First-principles data

DFT (PBEsol) run on WFeNi6 (P4/mmm), at 2.5 GPa finished: total magnetic moment per atom = 0.6 μ_B/atom